When monoclinic Al$_{2}$GaIn$_{3}$N$_{6}$ (No. 8) is calculated with WC (remark: doubtful: it includes the strain energy of another functional's geometry), the Al$_{5}$GaN$_{6}$–In$_{5}$GaN$_{6}$ mixing energy (P31m endmembers as reference) is 19.02 meV atom⁻¹.